According to DD-r2SCANH with spin-orbit coupling, monoclinic TlLuTa2O8 (P2) has an excess of the least direct gap over the band gap by DD-r2SCANH of 0.13 eV.

According to DD-r2SCANH with spin-orbit coupling, monoclinic ordered FeSe0.5S1.5 (Pm) has an excess of the least direct gap over the band gap by DD-r2SCANH of 0.46 eV.

At the DD-r2SCANH with spin-orbit coupling level, orthorhombic Cs2Ni3Se4 (Fmmm) shows an excess of the least direct gap over the band gap by DD-r2SCANH of 0.31 eV.

At the DD-r2SCANH with spin-orbit coupling level, orthorhombic ZnBeSi2O6 (C222) shows an excess of the least direct gap over the band gap by DD-r2SCANH of 0.43 eV.

At the DD-r2SCANH with spin-orbit coupling level, NaSbO2 (C2/c) shows an excess of the least direct gap over the band gap by DD-r2SCANH of 0.06 eV.

According to DD-r2SCANH, NaH2BS3O12 (P1) has an excess of the least direct gap over the band gap by DD-r2SCANH of 0.17 eV.

According to DD-r2SCANH with spin-orbit coupling, orthorhombic Rb2Pt3Se4 (Fmmm) has an excess of the least direct gap over the band gap by DD-r2SCANH of 0.19 eV.

At the DD-r2SCANH with spin-orbit coupling level, tetragonal CsInTe2 (I4/mcm) shows an excess of the least direct gap over the band gap by DD-r2SCANH of 0.74 eV.

According to DD-r2SCANH with spin-orbit coupling, tetragonal SrSO4 (strontium sulfate) (I4_1/a) has an excess of the least direct gap over the band gap by DD-r2SCANH of 0.20 eV.

At the DD-r2SCANH with spin-orbit coupling level, monoclinic AgSbO3 (silver antimonate) (C2/m) shows an excess of the least direct gap over the band gap by DD-r2SCANH of 0.00 eV.

According to DD-r2SCANH, Na2C2 (Pa-3) has an excess of the least direct gap over the band gap by DD-r2SCANH of 0.14 eV.

At the DD-r2SCANH with spin-orbit coupling level, LuPO4 (I41/a) shows an excess of the least direct gap over the band gap by DD-r2SCANH of 0.06 eV.

At the DD-r2SCANH level, orthorhombic Li2SiO3 (lithium metasilicate) (Cmc2_1) shows an excess of the least direct gap over the band gap by DD-r2SCANH of 0.34 eV.

At the DD-r2SCANH with spin-orbit coupling level, defect chalcopyrite zinc gallium selenide shows an excess of the least direct gap over the band gap by DD-r2SCANH of 0.00 eV.

According to DD-r2SCANH with spin-orbit coupling, orthorhombic BiOI (bismuthyl iodide) (Cmcm) has an excess of the least direct gap over the band gap by DD-r2SCANH of 0.26 eV.

According to DD-r2SCANH with spin-orbit coupling, cubic Ba2LaSbO6 (Fm-3m) has an excess of the least direct gap over the band gap by DD-r2SCANH of 0.00 eV.

According to DD-r2SCANH with spin-orbit coupling, monoclinic SrAcCuH6 (Cm) has an excess of the least direct gap over the band gap by DD-r2SCANH of 0.26 eV.

At the DD-r2SCANH with spin-orbit coupling level, LiBiP2O7 (C2) shows an excess of the least direct gap over the band gap by DD-r2SCANH of 0.12 eV.

According to DD-r2SCANH with spin-orbit coupling, monoclinic NaAs (P2_1/c) has an excess of the least direct gap over the band gap by DD-r2SCANH of 0.04 eV.

At the DD-r2SCANH with spin-orbit coupling level, trigonal Na2Cd4S5 (P3m1) shows an excess of the least direct gap over the band gap by DD-r2SCANH of 0.00 eV.

According to DD-r2SCANH with spin-orbit coupling, SnSe (Cmc21) has an excess of the least direct gap over the band gap by DD-r2SCANH of 0.18 eV.

According to DD-r2SCANH, rhombohedral BeB2O4 (R-3) has an excess of the least direct gap over the band gap by DD-r2SCANH of 0.00 eV.

According to DD-r2SCANH, orthorhombic KH2PO4 (monopotassium phosphate) (Fdd2) has an excess of the least direct gap over the band gap by DD-r2SCANH of 0.02 eV.